DFT results

HSE06 on r2SCAN geometries run on non-crystalline In–Ga–Zn oxide with [In]:[Ga]:[Zn] = 1:2:1, H atom (neighbours Ga at 1.55 Å (which has 3 O); nearest O at 2.74 and 2.81 Å) at an O vacancy holding one H (charge +1; as H on metal; the missing O was bonded to 1 In and 2 Ga; nearest metals Ga at 1.8 Å, Ga at 2.2 Å, In at 3.3 Å, In at 3.4 Å and Ga at 3.5 Å) (remark: such values missed their lab check, which had only other elements; a learned potential made the glass) finished: ²H NMR quadrupolar coupling parameter C_Q = 0.086 MHz, η (EFG) = 0.04
harmonic transition-state theory on r2SCAN+rVV10//rev-vdW-DF2 run on Si2H6* + Cl* ⟶ SiH3SiH2* + HCl* over the Si-terminated tetragonal-phase MoSi2(112) slab precovered with 4.8 Cl atoms per nm², surface cell area 1.24 nm² (remark: the same calculation in rev-vdW-DF2 missed its lab check on clean surfaces' barriers; the surface itself rearranges; the layer rearranges into a higher form than its reference, and a lower one may exist) finished: log10 of the forward rate constant in s⁻¹ at 200 °C, per site at unit coverages = -0.6, log10 of the forward rate constant in s⁻¹ at 300 °C, per site at unit coverages = 1.8, log10 of the forward rate constant in s⁻¹ at 400 °C, per site at unit coverages = 3.5, log10 of the reverse reaction rate per site in s⁻¹ at unit coverages and 300 °C = 6.2
r2SCAN meta-GGA run on Ni2Al3 (P-3m1), one Br atom captured by the Ni monovacancy, bromine with 7 Al in its first coordination shell (remark: not checked against measurements; the lowest interstitial has a host atom off its site, which may take a high barrier to reach) finished: interstitial Br–vacancy binding energy without zero-point correction (positive = attractive) = 1.51 eV, interstitial Br–vacancy binding energy including zero-point energy (positive = attractive) = 1.51 eV
r2SCAN ΔSCF on r2SCAN+rVV10 geometries run on bare Si0.5Ge0.5(100) slab with surface dimers buckled in a p(2 × 2) pattern, F atom (in FN; bonded to N) of reacted NF3 (split into FN (on Ge and Si), F (on Si) and F (on Ge)), adsorbed at a surface density of 0.82 × 10¹⁴ per cm² (remark: not checked against measurements; one random arrangement of the alloy; other products may be lower; less sure, as electrons probably drifted into a level that the hole pulls down) finished: F 1s binding energy shift relative to F bonded to N in gas-phase NF3 = -5.29 eV, final-state contribution to the F 1s core-level shift relative to F bonded to N in gas-phase NF3 = -3.65 eV